| compound | symmetry | functional | calculated band gap [eV] |
|---|---|---|---|
| orthorhombic Li2PbSe3 | Imm2, orthorhombic | HSE06 | 1.32 |
| orthorhombic CsTlSiCl5Br | Imm2, orthorhombic | PBEsol | 2.67 |